a 5-atom Ta cluster on bare RuAl(110), lowest flat-lying form / DFT (PBEsol) / min. d(Ta–Ta), intracluster: 2.60 Å / d_min to surface Ru: 2.34 Å / cluster net charge from Bader analysis: 1.18 e / m_s of the cluster (Hirshfeld, net): 0.7 μB / cluster adhesion energy referenced to the unrelaxed gas-phase cluster in its supported shape (positive means bound): 25.06 eV